Computed values

- silicon (space group Fd-3m), ordered alloy with arsenic at a site fraction x = 1/16 on the silicon sublattice, cell formula Si₁₅As, SG F-43m, charge 0, shear plane (111), shear direction [11-2], other σ_ij = 0: r2SCAN length of the most stretched Si–Si bond at 17.5% shear strain 2.374 angstrom, length of the most stretched Si–Si bond at 21% shear strain 2.383 angstrom, length of the most stretched Si–Si bond at 24.5% shear strain 2.392 angstrom, length of the most stretched Si–Si bond at 28% shear strain 2.400 angstrom, length of the most stretched Si–Si bond at 31.5% shear strain 2.408 angstrom, length of the most stretched Si–Si bond at 35% shear strain 2.417 angstrom